DFT results

- the gas-phase dissociative ionization e⁻ + WCl5(OMe2) → WCl5⁺ + Me2O + 2 e⁻: r2SCAN-D4//ωB97X-D3(BJ) (remark: not checked against measurements) thermochemical threshold energy at 0 K 9.12 eV
- gas-phase EI fragmentation pathway TaHCl + e⁻ → TaH + Cl⁺ + 2e⁻: ωB97M-V//ωB97X-D3(BJ) (remark: not checked against measurements; includes a large, rough spin-orbit shift; a ground state's spin is unsure) thermochemical threshold energy at 0 K 17.70 eV
- electron-induced heterolytic cleavage GaFBr → GaBr⁺ + F⁻ in the gas phase: ωB97M-V//ωB97X-D3(BJ) (remark: not checked against measurements) thermochemical threshold energy at 0 K 9.35 eV
- gas-phase dissociative ionization e⁻ + CuCp(PH3) → CuCp + PH3⁺ + 2 e⁻: PBE0-D3(BJ)//ωB97X-D3(BJ) (remark: not checked against measurements) thermochemical threshold energy at 0 K 11.55 eV
- O-loss channel forming PtCl⁻ in DEA to gaseous PtOCl: B2GP-PLYP-D3(BJ)//ωB97X-D3(BJ) (remark: not checked against measurements; a ground state's spin is unsure) thermochemical threshold energy at 0 K 1.50 eV
- dissociative electron attachment to gas-phase TaCl<sub>2</sub>(OH) producing TaCl<sub>2</sub>⁻ and OH: PBE0-D3(BJ)//ωB97X-D3(BJ) (remark: not checked against measurements; a ground state's spin is unsure) thermochemical threshold energy at 0 K 3.90 eV
- the gas-phase ion-pair formation e⁻ + NH3 → NH2⁺ + H⁻ + e⁻: PBE0-D3(BJ)//ωB97X-D3(BJ) (remark: not checked against measurements) thermochemical threshold energy at 0 K 14.92 eV
- the gas-phase dissociative ionization e⁻ + SOCl2 → SOCl + Cl⁺ + 2 e⁻: CCSD(T)//ωB97X-D3(BJ) (remark: not checked against measurements) thermochemical threshold energy at 0 K 15.04 eV
- gas-phase dissociative ionization e⁻ + dmp → (CH3)2NCH2CHCH2⁺ + H + 2 e⁻, parent molecule: 3-dimethylaminopropyl radical: r2SCAN-D4//ωB97X-D3(BJ) (remark: not checked against measurements) thermochemical threshold energy at 0 K 8.98 eV
- the gas-phase dissociative electron attachment e⁻ + BF2(OH) → BF(OH)⁻ + F: B2GP-PLYP-D3(BJ)//ωB97X-D3(BJ) (remark: not checked against measurements) thermochemical threshold energy at 0 K 6.53 eV
- O-loss channel forming MoOCl<sub>2</sub>⁻ in DEA to gaseous MoO<sub>2</sub>Cl<sub>2</sub>: CCSD(T)//ωB97X-D3(BJ) (remark: not checked against measurements; some of this molecule's thresholds have a large triples correction) thermochemical threshold energy at 0 K 4.02 eV
- SiCl(SH) + Cl⁻ channel of DEA to gaseous SiCl<sub>2</sub>(SH): r2SCAN-D4//ωB97X-D3(BJ) (remark: not checked against measurements) thermochemical threshold energy at 0 K -0.48 eV
- gas-phase dissociative ionization e⁻ + Te(tBu)2 → Te(tBu)⁺ + tBu + 2 e⁻: ωB97M-V//ωB97X-D3(BJ) (remark: not checked against measurements) thermochemical threshold energy at 0 K 9.87 eV
- gas-phase ion-pair formation e⁻ + Ru(allyl)Br(CO)3 → RuBr(CO)3⁻ + allyl⁺ + e⁻: r2SCAN-D4//ωB97X-D3(BJ) (remark: not checked against measurements) thermochemical threshold energy at 0 K 7.75 eV
- electron-induced heterolytic cleavage PtOF → PtF⁺ + O⁻ in the gas phase: CCSD(T)//ωB97X-D3(BJ) (remark: not checked against measurements; a ground state's spin is unsure) thermochemical threshold energy at 0 K 12.86 eV
- the gas-phase dissociative electron attachment e⁻ + CH2BrI → CH2I⁻ + Br: ωB97M-V//ωB97X-D3(BJ) (remark: not checked against measurements) thermochemical threshold energy at 0 K 1.57 eV